Calculated properties

At the ωB97M-V//ωB97X-D3(BJ) level, gaseous Mo(CO)5(NMe3) (name: pentacarbonyl(trimethylamine)molybdenum) shows a C 2p character of the added electron's orbital in the dissociated anion of 45 %, a Mo 4d character of the added electron's orbital in the dissociated anion of 20 %, an O 2p character of the added electron's orbital in the dissociated anion of 18 %, a contribution from outside the free atoms' occupied shells to the added electron's orbital in the fragmented anion of 8 % and a r_rms of the excess-electron orbital (fragmented anion) of 2.3 Å.